According to LDA, Ga3B4P7 (space group I-4m2) ((100) plane strained biaxially by -1%) has a calculated Eg^dir of 0.192 eV.
At the PET-OMat-S+D3(BJ) (machine-learned potential) level, Sb3AlSe2S2Te2 (space group Cm) shows a lowest zone-centre optic mode frequency (negative when imaginary) of 38.38 cm⁻¹.
At the PBEsol level, Sc4SnN2Se (space group P-6m2) (constrained to the Sc4SnC2Se lattice) shows a N(E) within ~0.2 eV of EF of 0.386 states/eV per atom.
According to SCAN+rVV10, CsGeAs (space group P3m1) has a volume per atom of 31 Å³ per atom.